Computed values

InBiS (space group C2/m) was studied in r²SCAN+D3(BJ) (remark: doubtful), where its m_h* (harmonic average over directions) equals 0.219 m0. ordered Al0.75Ga0.25O (space group No. 5) (under biaxial strain of +2% in the (001) plane) was studied in vdW-DF, where its m_h* (harmonic average over directions) equals 1.364 m0. Na2AlGaSSe3 (space group P1) (on the lattice of Cu2AlGaSSe3) was studied in PBEsol, where its m_h* (harmonic average over directions) equals 1.321 m0. Within SCAN+rVV10, alpha-CaF2 (under biaxial strain of -1.5% in the (110) plane) is found to have a m_h* (harmonic average over directions) of 1.898 m0, an elastic strain energy of 3.225 meV per atom and a mean in-plane stress σ_∥ (positive = tensile) of -2.494 GPa.